Computed values

Task: estimate the GGA-PBEsol result for a neutral Ni-on-Pt antisite in FeCo2PtNi4 [P4mm] (32-atom cell).
Answer: DOS within ~0.4 eV of E_F 1.097 states/eV per atom, near-E_F spin polarization -52.42 %, net magnetic moment of the simulation cell (spin only) 36.32 μ_B and largest on-site spin moment 2.791 μ_B

Q: What does r²SCAN give for Y_Sc in InCuSc [P6_3/mmc] (1 in 12)?
A: The DOS within ~0.4 eV of E_F is 0.638 states/eV per atom.

Q: What does HISS give for Au_Ca (q = 0) in GaAu2CaGe [P4/nmm] (30-atom cell)?
A: The DOS within ~0.4 eV of E_F is 0.337 states/eV per atom.

Q: What does r²SCAN give for Al6Ni2AuPt3Zr4Hf2 [Cm]?
A: The DOS within ~0.4 eV of E_F is 0.409 states/eV per atom.

Task: estimate the r²SCAN result for AgAu2InSb2 [P-4m2].
Answer: DOS within ~0.4 eV of E_F 0.345 states/eV per atom

Q: What does r²SCAN give for Ru_In in φ-In2Ag [I4/mcm] (1 in 16)?
A: The DOS within ~0.4 eV of E_F is 0.410 states/eV per atom.

Task: estimate the AM05 result for ZnPd5P [P4/mmm].
Answer: DOS within ~0.4 eV of E_F 0.490 states/eV per atom

Task: estimate the r²SCAN+rVV10 result for In substituting for Zn (next to 4 Ag and 8 Zn) in Ag4Zn5 [I4/mmm] (1 in 15).
Answer: DOS within ~0.4 eV of E_F 0.226 states/eV per atom

Task: estimate the LDA result for SnGe2Si4 [P1].
Answer: DOS within ~0.4 eV of E_F 0.114 states/eV per atom

Task: estimate the r²SCAN result for Ta_Co (q = 0) in CoTa4P [I422] (24-atom cell).
Answer: DOS within ~0.4 eV of E_F 0.631 states/eV per atom

Task: estimate the GGA-PBEsol result for Va_Ba (q = 0) (site 1 of 2) in 6H-FeBaO3 (30-atom cell).
Answer: DOS within ~0.4 eV of E_F 0.341 states/eV per atom, near-E_F spin polarization -7.13 %, net magnetic moment of the simulation cell (spin only) 21.52 μ_B and largest on-site spin moment 3.399 μ_B

Q: What does r²SCAN give for S_P (4-fold site) in Rh4SrP3 [P4/mmm] (1 in 12)?
A: The DOS within ~0.4 eV of E_F is 0.365 states/eV per atom.

Task: estimate the HSE06 result for Zr substituting for La (next to 4 Cu, 10 Ge and 1 Pt) in La2PtCuGe4 [C2] (1 in 8).
Answer: DOS within ~0.4 eV of E_F 0.264 states/eV per atom

Q: What does TM give for Ga2Hf6N [P-3m1]?
A: The DOS within ~0.4 eV of E_F is 0.788 states/eV per atom.

Task: estimate the GGA-PBEsol result for Cr4Ru [I4/m].
Answer: DOS within ~0.4 eV of E_F 1.117 states/eV per atom

Q: What does HSE06 give for Ni2Mg [Fd-3m]?
A: The DOS within ~0.4 eV of E_F is 0.619 states/eV per atom.

Task: estimate the r²SCAN+rVV10 result for Au_Pd in PtPdCaGe2 [I-4m2] (1 in 5).
Answer: DOS within ~0.4 eV of E_F 0.450 states/eV per atom

Q: What does rev-vdW-DF2 give for WSiC2 [R3m]?
A: The DOS within ~0.4 eV of E_F is 0.414 states/eV per atom.

Q: What does rMS-RPBEl give for Pt3CaB [P-31m]?
A: The DOS within ~0.4 eV of E_F is 0.286 states/eV per atom.

Task: estimate the LDA result for Hf2MnIr2PtAl2 [P-4m2].
Answer: DOS within ~0.4 eV of E_F 0.403 states/eV per atom

Q: What does GGA-PBEsol give for Ta_Ti (5-fold site) in Ti5P3 [P6_3/mcm] (1 in 20)?
A: The DOS within ~0.4 eV of E_F is 0.840 states/eV per atom.

Q: What does rev-vdW-DF2 give for Br_Te in 1T-HfTe2 [P-3m1] (1 in 18)?
A: The DOS within ~0.4 eV of E_F is 0.292 states/eV per atom.

Q: What does GGA-PBEsol give for SnSi3CGe3 [Pmm2]?
A: The DOS within ~0.4 eV of E_F is 0.197 states/eV per atom.

Task: estimate the HISS result for Zn_Au (6-fold site) in Au5La [P6/mmm] (10% Zn).
Answer: DOS within ~0.4 eV of E_F 0.451 states/eV per atom